- potassium cerium silver telluride KCeAgTe3 [P2_1/m]: r2SCAN+rVV10 electron effective mass mn* (density of states) 34 m0, effective density of states in the conduction band at room temperature 4.9e+21 cm^-3, energy separation between the two lowest conduction bands 0.00 eV, effective mass of holes 1.0 m0, m*_DOS,h 2.3 m0, 300 K effective density of valence-band states NV 9e+19 cm^-3
- Cs4Au2HBr [P2/m]: r2SCAN+rVV10 electron effective mass mn* (density of states) 0.89 m0, effective density of states in the conduction band at room temperature 2.1e+19 cm^-3, energy separation between the two lowest conduction bands 0.07 eV, effective mass of holes 1.2 m0, m*_DOS,h 1.5 m0, 300 K effective density of valence-band states NV 4.4e+19 cm^-3
- reidite (zirconium orthosilicate): r2SCAN electron effective mass mn* (density of states) 19 m0, effective density of states in the conduction band at room temperature 2e+21 cm^-3, energy separation between the two lowest conduction bands 0.00 eV, effective mass of holes 2.2 m0, m*_DOS,h 5.6 m0, 300 K effective density of valence-band states NV 3.3e+20 cm^-3
- cobalt protactinium neptunium sulfide CoPaNpS4 [P-1]: r2SCAN electron effective mass mn* (density of states) 7.9 m0, effective density of states in the conduction band at room temperature 5.6e+20 cm^-3, gap to the next-higher conduction band in the same spin channel 0.05 eV, effective mass of holes 1.2 m0, m*_DOS,h 1.3 m0, 300 K effective density of valence-band states NV 3.7e+19 cm^-3
- barium silver niobium selenide BaAgNbSe4 [P2_1/m]: r2SCAN+rVV10 electron effective mass mn* (density of states) 4.8 m0, effective density of states in the conduction band at room temperature 2.6e+20 cm^-3, energy separation between the two lowest conduction bands 0.00 eV, effective mass of holes 1.4 m0, m*_DOS,h 1.9 m0, 300 K effective density of valence-band states NV 6.4e+19 cm^-3
- C17H13N3OS [P21/m]: r2SCAN+rVV10 electron effective mass mn* (density of states) 6.2 m0, effective density of states in the conduction band at room temperature 3.9e+20 cm^-3, energy separation between the two lowest conduction bands 0.05 eV, effective mass of holes 1.5 m0, m*_DOS,h 2.4 m0, 300 K effective density of valence-band states NV 9.1e+19 cm^-3
- Tb(HCO2)3 (terbium(III) formate) [R3m]: r2SCAN electron effective mass mn* (density of states) 2.1 m0, effective density of states in the conduction band at room temperature 7.5e+19 cm^-3, energy separation between the two lowest conduction bands 0.00 eV, effective mass of holes 2.1 m0, m*_DOS,h 13 m0, 300 K effective density of valence-band states NV 1.2e+21 cm^-3
- EuSrGeSe4 [Ama2]: r2SCAN+rVV10 electron effective mass mn* (density of states) 0.52 m0, effective density of states in the conduction band at room temperature 9.3e+18 cm^-3, gap to the next-higher conduction band in the same spin channel 0.57 eV, m*_DOS,h 39 m0, 300 K effective density of valence-band states NV 6.2e+21 cm^-3, spacing between the uppermost valence band and the next one of like spin 0.00 eV
- K2SbSO4F3 [P2_12_12_1]: r2SCAN electron effective mass mn* (density of states) 10 m0, effective density of states in the conduction band at room temperature 8.5e+20 cm^-3, energy separation between the two lowest conduction bands 0.00 eV, effective mass of holes 12 m0, m*_DOS,h 12 m0, 300 K effective density of valence-band states NV 1.1e+21 cm^-3
- BaFe2P2O8 [P1]: r2SCAN+U electron effective mass mn* (density of states) 14 m0, effective density of states in the conduction band at room temperature 1.3e+21 cm^-3, gap to the next-higher conduction band in the same spin channel 0.07 eV, effective mass of holes 15 m0, m*_DOS,h 14 m0, 300 K effective density of valence-band states NV 1.3e+21 cm^-3
- rubidium mercury bromide Rb3Hg2Br7 [Cmmm]: r2SCAN+rVV10 electron effective mass mn* (density of states) 0.28 m0, effective density of states in the conduction band at room temperature 3.7e+18 cm^-3, energy separation between the two lowest conduction bands 1.74 eV, effective mass of holes 1.0 m0, m*_DOS,h 2.9 m0, 300 K effective density of valence-band states NV 1.3e+20 cm^-3
- C16H12BrFO2S [P-1]: r2SCAN+rVV10 electron effective mass mn* (density of states) 7.3 m0, effective density of states in the conduction band at room temperature 5e+20 cm^-3, energy separation between the two lowest conduction bands 0.05 eV, effective mass of holes 8.1 m0, m*_DOS,h 8.8 m0, 300 K effective density of valence-band states NV 6.6e+20 cm^-3
- francium americium oxide Fr4AmO4 [C2/m]: r2SCAN+rVV10 electron effective mass mn* (density of states) 4.2 m0, effective density of states in the conduction band at room temperature 2.2e+20 cm^-3, gap to the next-higher conduction band in the same spin channel 0.32 eV, energy of the opposite-spin conduction band minimum above the CBM 0.25 eV, effective mass of holes 1.5 m0, m*_DOS,h 3.6 m0
- Ba2CdBiSb [Cmc21]: r2SCAN+rVV10 electron effective mass mn* (density of states) 0.16 m0, effective density of states in the conduction band at room temperature 1.6e+18 cm^-3, energy separation between the two lowest conduction bands 0.66 eV, effective mass of holes 0.34 m0, m*_DOS,h 0.40 m0, 300 K effective density of valence-band states NV 6.5e+18 cm^-3
- potassium silver protactinium selenide K2AgPaSe4 [P2/m]: r2SCAN+rVV10 electron effective mass mn* (density of states) 13 m0, effective density of states in the conduction band at room temperature 1.1e+21 cm^-3, energy separation between the two lowest conduction bands 0.03 eV, effective mass of holes 1.0 m0, m*_DOS,h 1.4 m0, 300 K effective density of valence-band states NV 4.1e+19 cm^-3
- thallium tungsten chloride Tl2WCl6 [I4/mmm]: r2SCAN+U+rVV10 electron effective mass mn* (density of states) 2.1 m0, effective density of states in the conduction band at room temperature 7.4e+19 cm^-3, gap to the next-higher conduction band in the same spin channel 0.97 eV, effective mass of holes 2.5 m0, m*_DOS,h 4.2 m0, 300 K effective density of valence-band states NV 2.1e+20 cm^-3
- TiSb3P6O24 [R3]: r2SCAN+U electron effective mass mn* (density of states) 2.8 m0, effective density of states in the conduction band at room temperature 1.2e+20 cm^-3, gap to the next-higher conduction band in the same spin channel 0.16 eV, effective mass of holes 7.0 m0, m*_DOS,h 5.6 m0, 300 K effective density of valence-band states NV 3.3e+20 cm^-3
- Li4TmY3Te8 [R-3m]: r2SCAN+rVV10 electron effective mass mn* (density of states) 0.88 m0, effective density of states in the conduction band at room temperature 2.1e+19 cm^-3, energy separation between the two lowest conduction bands 0.01 eV, effective mass of holes 0.58 m0, m*_DOS,h 1.7 m0, 300 K effective density of valence-band states NV 5.7e+19 cm^-3
- KMn(CO3)(PO4) [P21]: r2SCAN+U electron effective mass mn* (density of states) 9.4 m0, effective density of states in the conduction band at room temperature 7.2e+20 cm^-3, gap to the next-higher conduction band in the same spin channel 0.07 eV, effective mass of holes 3.5 m0, m*_DOS,h 6.0 m0, 300 K effective density of valence-band states NV 3.7e+20 cm^-3
- BiAuOS [P21]: r2SCAN electron effective mass mn* (density of states) 1.2 m0, effective density of states in the conduction band at room temperature 3.1e+19 cm^-3, energy separation between the two lowest conduction bands 0.11 eV, effective mass of holes 0.90 m0, m*_DOS,h 1.0 m0, 300 K effective density of valence-band states NV 2.6e+19 cm^-3
- wurtz-stannite MnCu2SiSe4: r2SCAN electron effective mass mn* (density of states) 0.57 m0, effective density of states in the conduction band at room temperature 1.1e+19 cm^-3, gap to the next-higher conduction band in the same spin channel 0.21 eV, effective mass of holes 1.2 m0, m*_DOS,h 1.4 m0, 300 K effective density of valence-band states NV 4.3e+19 cm^-3
- Na10Co4O9 [P-1]: r2SCAN+U electron effective mass mn* (density of states) 0.64 m0, effective density of states in the conduction band at room temperature 1.3e+19 cm^-3, gap to the next-higher conduction band in the same spin channel 0.06 eV, m*_DOS,h 16 m0, 300 K effective density of valence-band states NV 1.6e+21 cm^-3, spacing between the uppermost valence band and the next one of like spin 0.00 eV
- C14H6Ag2N2O10U [P-1]: r2SCAN+rVV10 electron effective mass mn* (density of states) 36 m0, effective density of states in the conduction band at room temperature 5.5e+21 cm^-3, energy separation between the two lowest conduction bands 0.00 eV, effective mass of holes 22 m0, m*_DOS,h 17 m0, 300 K effective density of valence-band states NV 1.8e+21 cm^-3
- K(UO2)2(C2O4)2(OH)·2H2O [P2_1/m]: r2SCAN+U electron effective mass mn* (density of states) 40 m0, effective density of states in the conduction band at room temperature 6.3e+21 cm^-3, energy separation between the two lowest conduction bands 0.00 eV, effective mass of holes 3.3 m0, m*_DOS,h 4.7 m0, 300 K effective density of valence-band states NV 2.6e+20 cm^-3
- Gd4Au2O9 [Pbcn]: r2SCAN electron effective mass mn* (density of states) 1.6 m0, effective density of states in the conduction band at room temperature 5e+19 cm^-3, gap to the next-higher conduction band in the same spin channel 0.10 eV, effective mass of holes 5.8 m0, m*_DOS,h 7.1 m0, 300 K effective density of valence-band states NV 4.8e+20 cm^-3
- bismuth magnesium oxide BiMgO3 [R3]: r2SCAN electron effective mass mn* (density of states) 1.4 m0, effective density of states in the conduction band at room temperature 4.3e+19 cm^-3, energy separation between the two lowest conduction bands 3.07 eV, effective mass of holes 3.0 m0, m*_DOS,h 7.0 m0, 300 K effective density of valence-band states NV 4.6e+20 cm^-3
- lithium cerium manganese chloride Li2CeMnCl8 [P2/m]: r2SCAN+U+rVV10 electron effective mass mn* (density of states) 27 m0, effective density of states in the conduction band at room temperature 3.6e+21 cm^-3, gap to the next-higher conduction band in the same spin channel 0.08 eV, energy of the opposite-spin conduction band minimum above the CBM 0.05 eV, effective mass of holes 6.8 m0, intralayer hole effective mass 5.0 m0
- C2H6O2S [Cmcm]: r2SCAN+rVV10 electron effective mass mn* (density of states) 0.76 m0, effective density of states in the conduction band at room temperature 1.7e+19 cm^-3, energy separation between the two lowest conduction bands 0.33 eV, effective mass of holes 2.7 m0, m*_DOS,h 3.3 m0, 300 K effective density of valence-band states NV 1.5e+20 cm^-3
- indium ruthenium iodide In2RuI8 [C2/m]: r2SCAN+rVV10 electron effective mass mn* (density of states) 1.3 m0, effective density of states in the conduction band at room temperature 3.6e+19 cm^-3, energy separation between the two lowest conduction bands 0.31 eV, effective mass of holes 5.1 m0, m*_DOS,h 4.9 m0, 300 K effective density of valence-band states NV 2.7e+20 cm^-3
- C12H12N2O5SZn [P-1]: r2SCAN+rVV10 electron effective mass mn* (density of states) 11 m0, effective density of states in the conduction band at room temperature 8.5e+20 cm^-3, energy separation between the two lowest conduction bands 0.07 eV, m*_DOS,h 17 m0, 300 K effective density of valence-band states NV 1.7e+21 cm^-3, energy separation ΔE to the next valence band 0.42 eV
- Ni3Mo2O11Te [C2/m]: r2SCAN+U electron effective mass mn* (density of states) 11 m0, effective density of states in the conduction band at room temperature 9.7e+20 cm^-3, gap to the next-higher conduction band in the same spin channel 0.01 eV, effective mass of holes 6.1 m0, m*_DOS,h 6.3 m0, 300 K effective density of valence-band states NV 4e+20 cm^-3
- copper scandium oxide Cu5Sc5O13 [P1]: r2SCAN electron effective mass mn* (density of states) 3.8 m0, effective density of states in the conduction band at room temperature 1.9e+20 cm^-3, gap to the next-higher conduction band in the same spin channel 0.06 eV, energy of the opposite-spin conduction band minimum above the CBM 0.10 eV, effective mass of holes 3.1 m0, m*_DOS,h 1.8 m0